DFT results

Compound & Space group & System & Method & Valence band maximum below the vacuum level [eV] \\
\hline
Sn2ZrSe6 & #148 & isolated sheet, 3 ML & r2SCAN & 6.40 \\
ordered HfS1.5Se0.5 & #11 & isolated sheet, 2 ML & rVV10 & 6.12 \\
PtCs2H4 (100) surface & #136 & 15.2-Å-thick slab & r2SCAN & 4.36 \\
Cu2Ca2PAs (11-20) surface & #187 & 4.1-Å-thick slab & PBEsol & 3.87 \\
Ni2SeS3 & P-3m1 & sheet, 1 layer & MS1 & 5.57 \\
MoMg3N4 (001) surface & #12 & 12.1-Å-thick slab & TASK & 4.00 \\
SrHN (110) surface & #107 & 13.2-Å-thick slab & r2SCAN+SOC & 2.33 \\
TiLi2N2 (11-20) surface & #164 & 6.1-Å-thick slab & HSE12s & 4.42 \\
Mg2SrO3 (100) surface & #71 & 6.7-Å-thick slab & PBEsol & 4.46 \\
MgBaGe (110) surface & #198 & 5.1-Å-thick slab & vdW-DF-C09 & 1.83 \\
In2SrI4 (100) surface & #12 & 6.1-Å-thick slab & HSE12 & 6.29 \\
vanadium(III) oxyfluoride (001) surface & #92 & 9.1-Å-thick slab & r2SCAN+D3(BJ)-ATM & 3.93 \\